Calculated properties

r2SCAN+rVV10 predicts that monoclinic C12H20MnN6O8S2 (C2/m, no. 12) has an n-type DOS effective mass of 3.8 mₑ, a Nc at 300 K of 1.9e+20 cm^-3, an E(next same-spin CB) − E(lowest CB) of 0.13 eV, a separation between Ec↑ and Ec↓ of 0.01 eV, an effective mass (holes) of 14 mₑ and an effective hole mass for density of states calculations of 8.6 mₑ.